Simulation summary

InZnHf4N2 in P-6m2, Hf(Zn)^{×} defect, 32-atom simulation cell, with respect to the elemental phases
functional: r2SCAN meta-GGA
formation energy E_f: 1.1 eV

Ga3Cu3Se2Te4 in Cc, Vac(Ga)^{×} defect (next to 3 Se and 1 Te), 24-atom simulation cell, with respect to the elemental phases
functional: DFT (PBEsol)
formation energy E_f: 1.9 eV

Mn2CaBaO5 in P4/mmm, Ca(Mn)^{×} defect, 36-atom simulation cell, with respect to the elemental phases
functional: r2SCAN meta-GGA
remark: not the ground state; doubtful
formation energy E_f: -1.1 eV

MoTa8 in I4/mmm, C(i)^{×} defect, 27-atom simulation cell, with respect to the elemental phases
functional: r2SCAN meta-GGA
remark: doubtful
formation energy E_f: -1.1 eV

InB4Sb5 in Cm, Vac(Sb)^{×} defect (next to 2 B), 30-atom simulation cell, with respect to the elemental phases
functional: r²SCAN+SOC
remark: doubtful: it includes the strain energy of another functional's geometry
formation energy E_f: 0.8 eV

BiZrSc in I4/mmm, Vac(Bi)^{×} defect, 30-atom simulation cell, with respect to the elemental phases
functional: r²SCAN+SOC
formation energy E_f: 3.9 eV

AlRh6V in P4/mmm, H(i)^{×} defect, 32-atom simulation cell, with respect to the elemental phases
functional: HSE06 hybrid DFT
remark: doubtful: it includes the strain energy of another functional's geometry
formation energy E_f: -0.2 eV

CuAu3La2 in Pmm2, La(Au)^{×} defect (next to 3 Au), 24-atom simulation cell, with respect to the elemental phases
functional: PET-MAD-S 1.6 (machine-learned potential)
formation energy E_f: 1.7 eV

ZrY2CaP4 in P2/m, Vac(Y)^{×} defect (site 2 of 2), 32-atom simulation cell, with respect to the elemental phases
functional: MS-PBEl
remark: doubtful: it includes the strain energy of another functional's geometry
formation energy E_f: 7.4 eV

CrTa3 in P4/mmm, Ta(Cr)^{×} defect, Cr-rich limit, 32-atom supercell
functional: PET-OMat-S (machine-learned potential)
formation energy E_f: 0.4 eV

PdTa in P4/mmm, Vac(Pd)^{×} defect, Ta-rich limit, 32-atom supercell
functional: HSE06 hybrid DFT
remark: doubtful: it includes the strain energy of another functional's geometry
formation energy E_f: 2.7 eV

Ga4PtRu2 in I4/mmm, He(i)^{×} defect, 28-atom simulation cell, with respect to the elemental phases
functional: r²SCAN-L
remark: doubtful: it includes the strain energy of another functional's geometry
formation energy E_f: 1.2 eV